DFT results

When ordered In<sub>0.5</sub>Ga<sub>0.5</sub>N in Pmn2<sub>1</sub>, #31 (-2% [010] uniaxial strain) is calculated with GFN1-xTB (tight binding), the atomic volume is 15 Å^3/atom.

When ordered Sn<sub>0.5</sub>Si<sub>0.25</sub>Ge<sub>0.25</sub>O<sub>2</sub> in Immm, #71 (ε<sub>biax</sub> = -2.25% in the (001) plane) is calculated with DFT (PBEsol), the atomic volume is 10 Å^3/atom.